Calculations on substitutional Ge in hcp Al (3.12% Ge) with r²SCAN+D3(BJ)-ATM yield a density of states N(E) averaged over approximately EF ± 0.4 eV of 0.380 states/eV per atom.
Calculations on MgLa2Ge2 (#127) with GGA-PBEsol yield a density of states N(E) averaged over approximately EF ± 0.4 eV of 0.421 states/eV per atom.
With MS-B86bl, we obtain for neutral Ba on the Ca site in BaSr4Ca4 (#139) (27-atom cell) a density of states N(E) averaged over approximately EF ± 0.4 eV of 1.217 states/eV per atom.
Calculations on a neutral C vacancy defect (site 2 of 2) in Zr4C3O (#65) (32-atom cell) with r²SCAN yield a density of states N(E) averaged over approximately EF ± 0.4 eV of 0.264 states/eV per atom.
Calculations on YV2Al4 (#139) with r²SCAN yield a density of states N(E) averaged over approximately EF ± 0.4 eV of 0.651 states/eV per atom.
Calculations on Y8As3PS3 (#166) with HISS yield a density of states N(E) averaged over approximately EF ± 0.4 eV of 0.311 states/eV per atom.
With HSE, we obtain for Sc incorporated on the Zr sublattice (12-fold site) in Zr5Te4 (#87) (1 in 15) a density of states N(E) averaged over approximately EF ± 0.4 eV of 0.571 states/eV per atom.
With r²SCAN+D3(BJ), we obtain for CdI2-type TiTe2 a density of states N(E) averaged over approximately EF ± 0.4 eV of 0.475 states/eV per atom.
Calculations on Te substituting for Se (3-fold site) in Sb5Se8 (F-43m) (1 in 32) with HSE (remark: doubtful: the cells may differ in a second way, such as a distortion that only some of them made, so their differences needn't come from the stated change) yield a density of states N(E) averaged over approximately EF ± 0.4 eV of 0.157 states/eV per atom.
With r²SCAN, we obtain for neutral Co on the Mo site (14-fold site) in Mo4Co3 (#65) (28-atom cell) a density of states N(E) averaged over approximately EF ± 0.4 eV of 1.004 states/eV per atom, a spin polarization ratio near the Fermi energy of -17.03 %, a net μ_spin per cell of 21.62 μB and a largest atomic spin magnetic moment of 1.778 μB.
With HSE, we obtain for P incorporated on the N sublattice (next to 3 Ti and 3 Zr) in ordered Zr0.5Ti0.5VN2 (#166) (4.17% P) (remark: doubtful: the cell isn't fully relaxed) a density of states N(E) averaged over approximately EF ± 0.4 eV of 0.264 states/eV per atom.
Calculations on a neutral In vacancy defect in Mg3Ir2RhIn3 (#189) (27-atom cell) with r²SCAN+SOC yield a density of states N(E) averaged over approximately EF ± 0.4 eV of 0.434 states/eV per atom.
With HSE, we obtain for a neutral Pt vacancy defect in Hf6PtSn (#200) (32-atom cell) a density of states N(E) averaged over approximately EF ± 0.4 eV of 0.727 states/eV per atom.
With MS2, we obtain for Ge substituting for Ga in GaAl5 (P-3m1) (1 in 4) a density of states N(E) averaged over approximately EF ± 0.4 eV of 0.405 states/eV per atom.
Calculations on Pt2Sn3 (#194) with SCAN+rVV10 yield a density of states N(E) averaged over approximately EF ± 0.4 eV of 0.304 states/eV per atom.
With HISS, we obtain for ZrAg5 (#123) a density of states N(E) averaged over approximately EF ± 0.4 eV of 0.436 states/eV per atom.
Calculations on Co substituting for Fe in MnFeIrAl (R3m) (1 in 8) with r²SCAN yield a density of states N(E) averaged over approximately EF ± 0.4 eV of 0.678 states/eV per atom, a spin polarization ratio near the Fermi energy of -18.16 %, a net μ_spin per cell of 12.79 μB and a largest atomic spin magnetic moment of 3.486 μB.
Calculations on Mg2Sc3Hf (#123) with LDA yield a density of states N(E) averaged over approximately EF ± 0.4 eV of 1.191 states/eV per atom.
With rev-vdW-DF2, we obtain for N substituting for S (next to 3 Ta) in TaSn2S2Se4 (P3m1) (1 in 8) a density of states N(E) averaged over approximately EF ± 0.4 eV of 0.299 states/eV per atom.
Calculations on Pd6Au5Ag (#10) with optPBE-vdW yield a density of states N(E) averaged over approximately EF ± 0.4 eV of 0.833 states/eV per atom.
With LDA, we obtain for Fe incorporated on the In sublattice in InTe-II (1 in 16) a density of states N(E) averaged over approximately EF ± 0.4 eV of 0.483 states/eV per atom, a spin polarization ratio near the Fermi energy of -13.71 %, a net μ_spin per cell of 2.989 μB and a largest atomic spin magnetic moment of 3.091 μB.
Calculations on Au5Sn (#155) with AM05 yield a density of states N(E) averaged over approximately EF ± 0.4 eV of 0.263 states/eV per atom.
With rev-vdW-DF2, we obtain for NiAgCu4Al2 (#160) a density of states N(E) averaged over approximately EF ± 0.4 eV of 0.298 states/eV per atom.
With GGA-PBEsol, we obtain for a neutral N interstitial in HfRu2FeC (P4/mmm) (30-atom cell) a density of states N(E) averaged over approximately EF ± 0.4 eV of 0.542 states/eV per atom.